compound	symmetry	functional	volume per atom [A^3/atom]
orthorhombic Ta2S5	Cmmm, #65	LDA	23.0
rhombohedral SnSi5N8	R-3m, #166	PBEsol	9.1